DFT results

When monoclinic VBa2S4 in P2_1/m is calculated with r²SCAN, the bulk modulus is 30 GPa. We ran r²SCAN on orthorhombic Au2CuSr3 in Pnma and found that its bulk modulus is 37 GPa.